Calculated properties

## CuPO3 (space group R-3), (0001) surface
r2SCAN results
remark: perhaps lowered by a distortion
surface energy: 0.3 J/m2

## (310) Zr4PdSi surface (space group P4/mcc, #124)
r2SCAN results
surface energy: 2.0 J/m2

## (0001) α-Ga2O3 surface
r2SCAN results
surface energy: 1.2 J/m2

## (102) CuCd2GaTe4 surface (space group I-42m, #121)
r2SCAN results
surface energy: 0.3 J/m2

## (110) ordered Mg0.8Cd0.2Ag surface (space group P4/mmm, #123)
r2SCAN results
surface energy: 0.9 J/m2

## (21-30) LuGaO3 surface (space group P6_3/mmc, #194)
r2SCAN results
surface energy: 1.3 J/m2

## (171) HfZrCuSi4 surface (space group Cmcm, #63)
r2SCAN results
surface energy: 1.8 J/m2

## (11-1) alpha-K2ZnBr4 surface
r²SCAN+rVV10 results
surface energy: 0.2 J/m2

## (20-21) Hf3GaC2 surface (space group P6_3/mmc, #194)
r2SCAN results
surface energy: 2.2 J/m2

## Rb2Pb2O3 (space group I213), (100) surface
r2SCAN results
surface energy: 0.4 J/m2

## (100) Ca4As2S surface (space group I-42d, #122)
r2SCAN results
remark: may be polar
surface energy: 1.0 J/m2

## (01-12) Sr3MgTa2O9 surface (space group P-3m1, #164)
r2SCAN results
remark: may be polar
surface energy: 1.7 J/m2

## (121) Ga2TeSe4 surface (space group I4/m, #87)
r2SCAN results
surface energy: 0.3 J/m2

## (10-11) W(N3)6 surface (space group P-3, #147)
r²SCAN+rVV10 results
remark: perhaps lowered by a distortion
surface energy: 0.1 J/m2

## (100) double perovskite Sr2AlSbO6 surface
r²SCAN+rVV10 results
surface energy: 1.6 J/m2

## MnCo5Ga4 (space group R-3m), (0001) surface
r2SCAN results
surface energy: 1.6 J/m2